Computed values

| Crystal | Space group | Theory | Remark | Result |
|---|---|---|---|---|
| FrSnBr3 | Pm-3m | r²SCAN+rVV10 | - | electrons per atom (filled shells, Sn 5s) 1.9; band centre from the valence band top (filled shells, Sn 5s) -6.66 eV; electrons per atom (filled shells, Sn 5p) 1.6; electrons per atom (filled shells, Br 4p) 5.5; band centre from the valence band top (filled shells, Br 4p) -3.98 eV |
| AgMnIrO6 | P-31c, no. 163 | r2SCAN meta-GGA | - | magnetic moment 0.1 μB/atom |
| Sc2NiCu | Fm-3m, no. 225 | r2SCAN meta-GGA | metallic, and in good metals electrons carry most of the heat | electronic thermal conductivity by Wiedemann Franz at 300 K 45 W/(m K); bulk over shear modulus 2.47; longitudinal sound speed 5.49 km/s; transverse sound speed 2.81 km/s; mean sound speed 3.15 km/s; Debye temperature 371 K; minimum lattice thermal conductivity 0.97 W/(m K) |
| C12H30N2O7 | R3, no. 146 | r²SCAN+rVV10 | - | hole mass (along c) 4.7 m_e |